DFT results

Formula & Symmetry & Case & Functional & Remark & Result \\
\hline
Cu$_{2}$O & Pn$\bar{3}$m & Mn$_{i}$ defect, in the growth that favours it most, with chemical potentials relative to the elements of -3.22 eV for Mn & r2SCAN with HSE06 band edges & a lower state may be missing; not checked against measurements & formation energy E$_{f}$ of the defect with charge +2 for a Fermi level at the top of the valence band 2.59 eV \\
isolated Mn adatom on Ta(110) under 3% biaxial tensile strain & - & - & DFT-PBEsol & the same calculation in r2SCAN+rVV10 missed its lab check on metal adatoms & adatom binding energy relative to the free atom (negative = bound) -3.836 eV \\
NbSi$_{2}$ & P6$_{2}$22 & freestanding [10$\bar{1}$0]-oriented nanowire, 0.82 nm in diameter,, 30 atoms per repeat, as Nb10Si20 & DFT (r2SCAN) & magnetic here, unlike the bulk, perhaps spuriously; its moments gain little, and may vanish with more k-points & maximum atomic magnetic moment 0.21 μB; lowest signed atom-resolved magnetic moment (positive along the largest moment) 0.00 μB; sum of local magnetic moments per 30-atom cell 1.52 μB \\
gaseous FeCpMe(CO)2⁻ & - & doublet, anion of: dicarbonyl(cyclopentadienyl)(methyl)iron & B2GP-PLYP-D3(BJ)//ωB97X-D3(BJ) & spin-contaminated & electronic energy difference E(quartet) − E(doublet) 0.80 eV \\
CHC(C)CH(O)CC* on Ir(100) & - & - & r2SCAN+rVV10//rev-vdW-DF2 & the same calculation in rev-vdW-DF2 missed its lab check & formation energy relative to CH$_{4}$(g), H$_{2}$O(g) and H$_{2}$(g) 8.77 eV \\
AlSb & F$\bar{4}$3m & Al PKA, bonded to 4 Sb, 144-atom cell at 0 K, kicked along [0.34 0.92 -1], 49° from pointing at a bonded neighbour, on a line that passes 1.1 Å from the Al atom 4.2 Å ahead & r2SCAN molecular dynamics & - & peak kinetic energy of any non-PKA atom (6.91 eV recoil) 0.4 eV; peak kinetic energy of any non-PKA atom (7.57 eV recoil) 0.3 eV; peak kinetic energy of any non-PKA atom (8.29 eV recoil) 0.4 eV \\
B1 MgO & - & B$_{Mg}$-Sc$_{Mg}$ pair, charge 0, C1 symmetry, atom: the defect's B, with 2 O and 2 Mg as neighbours & DFT (r2SCAN) & - & on-site force constant along the stiffest axis (all other atoms fixed) 22.6 eV/Å²; on-site force constant along the intermediate principal axis (all other atoms fixed) 15.6 eV/Å²; on-site IFC (softest axis, other atoms fixed) 10.1 eV/Å² \\
hydroxylated ($\bar{1}$11) surface of monoclinic HfO$_{2}$ with 2.3 terminal OH/nm² and 2.3 bridging OH/nm² & - & band of the antisymmetric deformation of CH3 bonded to Al (2 modes per cell) at the reacting site after the step O-H* + AlMe3 → O-AlMe2* + CH4, 1.3 nm² cell & r2SCAN+rVV10 & such values missed their lab check in r2SCAN+rVV10; the product may have lower forms & ω$_{harm}$ (intensity-weighted mean) 1439 cm^-1; harmonic frequency with H replaced by D 1040 cm^-1 \\
OH-terminated α-cristobalite SiO$_{2}$(101) with 4.9 single Si-OH groups per nm² & - & band of the torsion of OH bonded to Si (2 modes per cell) at the reacting site before the step Zr-O-H* + HfCl4 → Zr-O-HfCl3* + HCl (earlier: ZrCl4 binds at O-H and loses Cl as HCl, then H2O replaces the grafted group's Cl with OH, releasing HCl (three times)), 1.6 nm² cell & DFT-PBEsol & not checked against measurements & IR intensity per cell with the field normal to the surface 10 km/mol \\
hydroxylated rutile SnO$_{2}$(110) (OH_t 4.7 nm⁻², OH_br 4.7 nm⁻²) & - & C atom (in C2H6Ga; bonded to 3 H and Ga; one of 2 alike) of the adsorbed product of the step O-H* + GaMe3 → O-GaMe2* + CH4, coverage 0.78 per nm² & r2SCAN ΔSCF on r2SCAN+rVV10 geometries & its lab check passed, but had no case like this; the product may have lower forms & C 1s binding energy (referenced to the vacuum level of the adsorbate-free surface, calibrated to one measured line) 288.62 eV \\
cubic diamond (C) & - & S$_{C}$-S$_{C}$ pair, charge +1, spin 1/2, about C2h symmetry, nucleus: C with 4 C at 1.54 to 1.58 Å, 2.62 Å from the atom with the most spin, mean of 4 alike & DD-PBE0 on HSE06 geometries & - & ¹³C isotropic hyperfine parameter a$_{iso}$ 8.51 MHz; b(¹³C) (where A∥ = a + 2b) 0.53 MHz; net unpaired spin inside the atomic Voronoi polyhedron 0.002 electrons \\
Nb$_{2}$N & P$\bar{3}$1m & Ti$_{i}$ defect & DFT (r2SCAN) & - & QTAIM atomic charge q(Ti) 0.48 e; local magnetic moment on Ti 0 μB; Ω$_{rel}$ 18.4 Å³; shortest titanium-nitrogen distance 2.22 Å; shortest titanium-niobium distance 2.30 Å \\
a-In$_{2}$O$_{3}$ & - & In atom (bonded to 6 O; 2.78 Å from the defect) at interstitial H (charge +1; as a hydroxyl; nearest metals In at 2.6 Å, In at 2.6 Å, In at 2.6 Å, In at 2.7 Å and In at 2.8 Å) & DFT (r2SCAN) & not checked against measurements; a learned potential made the glass; without the cell's charged background, about 0.2 eV higher per unit of positive charge; with the core hole its sign may differ & initial-state indium 1s core-electron binding energy minus its mean value in the film without defects -0.04 eV; initial-state In 1s core-level shift (CLS) from the same atom's binding energy in the pristine structure 0.28 eV \\
reaction MoCp(CO)2(NO)(g) + 11/16 CH3CH2OH(g) → Mo(s) + 7/8 CpH(g) + 1/8 CH2CHCCH(g) + 11/16 CH3CHO(g) + 3/2 CO2(g) + 5/8 HCN(g) + 3/16 N2(g) & - & - & ωB97M(2) with measured sublimation enthalpies & the same calculation in ωB97M-V missed its lab check & reaction enthalpy ΔH at T = 298 K -0.54 eV \\
reaction of CH$_{3}$C(O)OOH with Si(OH)$_{3}$(Si(GeH$_{3}$)(SiH$_{3}$)$_{2}$) in water to give CH$_{3}$COOH and Si(OH)$_{3}$(OSi(GeH$_{3}$)(SiH$_{3}$)$_{2}$) & - & undissociated molecules at 1 mol/L in pure water, no explicit solvent & ωB97M-V/C-PCM//B3LYP-D4 & checked against only a few measurements & G(products) − G(reactants) at 25 °C -513.2 kJ/mol \\
amorphous ternary oxide containing gallium and zinc in a mole ratio of 2 to 1 & - & Ga atom (bonded to 4 O at 1.84 to 1.86 Å) (the higher in coupling of 2 such), defect-free, quenched sample 3 & LAK on r2SCAN geometries & such values missed their lab check; a learned potential made the glass & gallium-71 quadrupolar coupling C_Q 8.0 MHz \\
one adsorbed tin atom at a step with a triangular microfacet (B type) on the (111) surface of rhodium & - & - & DFT-PBEsol & - & energy at the lower step edge relative to the terrace -0.820 eV \\
amorphous ternary oxide containing gallium and zinc in a mole ratio of 1 to 1 & - & O atom (bonded to 1 Ga and 3 Zn at 1.84 to 2.10 Å), defect-free, quenched sample 8 & r2SCAN with semicore states & such values missed their lab check; a learned potential made the glass & C_Q(¹⁷O) -3.16 MHz \\
formation of Al(CH$_{3}$)$_{2}$* and Cl* from Al(CH$_{3}$)$_{2}$Cl* on the Al/Ni-terminated NiAl(110) slab with CH$_{3}$ preadsorbed at a surface density of 7.5 nm⁻² & - & 0.94 nm² cell & harmonic transition-state theory on RPBE//rev-vdW-DF2 & the layer has a lower arrangement that the search missed; the barrier may be far too high, as the path may not begin at the reactant's lowest pose; the layer rearranges into a higher form than its reference, and a lower one may exist; any barrier to entering the layer is left out & decadic logarithm of the reactive sticking coefficient at 300 °C in the absence of blocking by the layer -24.3 \\
shorted metal-ferroelectric-metal structure of Pca2_1 ZrO$_{2}$(001) with Mo-terminated MoN(0001) as top and bottom electrodes & - & 8 cation planes thick, NiAs-type MoN strained to fit the film, abrupt single-domain model, polarization counted from cubic fluorite & PBEsol in Quantum ESPRESSO on r2SCAN+rVV10 geometries & not checked against measurements; the electrode is strained by up to 7.6% & out-of-plane electric field in the film (negative when opposite to the polarization) 5.0 MV/cm \\
a parallel bilayer of CdI2-type ZnBr2 on GaSe midway between AbbA BcA and AbbA CaB stacking & - & sites lettered from the bottom, anions in capitals, strained to a common lattice & rev-vdW-DF2 & not checked against measurements; sensitive to the choice of valence shells & ΔE relative to the AbbA BcA configuration 12.64 meV per unit cell; interlayer spacing d (between the facing atomic planes) 3.361 Å \\
WOF$_{4}$(a) → WOF$_{3}$(a) + F(a) on Si-terminated t-WSi$_{2}$(112) predosed to a coverage of 6.4 Cl atoms/nm² & - & 1.24 nm² cell & harmonic transition-state theory on rev-vdW-DF2 & this method missed its lab check on clean surfaces' barriers; the surface itself rearranges; the layer has a lower arrangement that the search missed; may include a further rebuilding of the surface; may be too fast, as any rise to the separated fragments isn't counted & log10 k$_{fwd}$ (s⁻¹) at 200 °C 4.3; log10 k$_{fwd}$ (s⁻¹) at 300 °C 5.6; log10 k$_{fwd}$ (s⁻¹) at 400 °C 6.6 \\
S-covered Ru(10$\bar{1}$0) at a coverage of 13.1 S atoms/nm², starting from the clean surface & - & 0.92 nm² cell & r2SCAN+rVV10 & a rebuilt layer, which a real surface needn't reach; from a provisional projection; r2SCAN+rVV10's magnetism here may be an artefact & average ICOHP per intact Ru–Ru back bond before the surface is modified, for a lifted surface Ru that goes on to bind 4 added S -1.61 eV; average ICOHP of the intact back bonds to Ru after modification, for a lifted surface Ru atom bonded to 4 added S -1.04 eV \\
GaAs & F$\bar{4}$3m & F_i at the Ga-terminated core of the 30° Shockley partial, Burgers vector 1/6⟨112⟩, line along ⟨110⟩, glide plane (111), core structure: glide set, with its core atoms paired along the line, one defect per 16.0 Å of line & DFT (r2SCAN) & this method missed its lab check in Si; includes the potential of a charged line, which depends on the cell & dislocation binding energy with the Fermi level at the middle of the band gap, positive if attractive, defect charge -1 in the bulk and +1 at the dislocation core 1.65 eV \\